CSi4 (space group No. 44) by PBEsol => density of states within about 0.2 eV of the Fermi level 0.069 states/eV per atom
K2MnGeF6 (space group R-3), -1% biaxial strain in the (0001) plane by HSE06 => magnetic moment 0.50 μB/atom
Sr2Al2Te5 (space group P-3m1), on the lattice of Ca2Al2Te5 by HSE12s => theoretical smallest direct gap 1.044 eV
N4RuTi2W (space group No. 187) by LAK => density of states within about 0.2 eV of the Fermi level 0.529 states/eV per atom
ilmenite-type magnesium metagermanate, +0.5% axial strain in the [0001] direction by PBEsol => electron effective mass 0.33 m_e
Ge5P6SnSr3 (space group No. 8), using the Ca3SnGe5P6 cell parameters by HSE06 (remark: doubtful: the gap is so narrow that the bands may be crossed or inverted) => theoretical smallest direct gap 0.519 eV
In6O (space group No. 166) by GAM (remark: doubtful: it includes the strain energy of another functional's geometry) => formation energy 0.02 eV/atom
C2GaNiV4 (space group No. 187) by r2SCAN => density of states within about 0.2 eV of the Fermi level 0.574 states/eV per atom